Computed values

Crystal & System & Method & Remark & Result \\
\hline
bare (10$\bar{1}$0) β-Si$_3$N$_4$ & surface N atom (bonded to 3 Si, and to Al of the adsorbate; 0.1 Å below the adsorbate-free surface's top heavy atom) beside reacted AlMe3 (split into CH3Al (on N) and 2 × CH3 (on Si)), coverage 0.76 per nm² & r2SCAN+rVV10 & other products may be lower & shortest bond length N-Si 1.79 Å; longest bond length N-Si 1.80 Å; bond length N-Al (to the adsorbate) 2.20 Å \\
(NH$_2$ + H)/Si(100)-(2×1) (one pair per dimer, all NH$_2$ on one side of the row) & N atom (bonded to 3 Si of the surface) of reacted NF3 (split into N (on Si) and 3 × F (on Si)), coverage 0.85 per nm² & r2SCAN+rVV10 & other products may be lower & shortest bond length N-Si (to the surface) 1.73 Å; longest bond length N-Si (to the surface) 1.77 Å; height above the adsorbate-free surface's top heavy atom -1.4 Å \\